Calculations on trigonal Ti4MgB4N3 (space group #164) (spin-orbit: if heavy) with phonons alone in r2SCAN, at 300 K yield a phonon contribution to the electrical resistivity at 300 K of 59.98 μΩ-cm and a conduction-electron mean free path at 300 K calculated with r2SCAN plus any correction for spin-orbit interaction of 3.2 nm.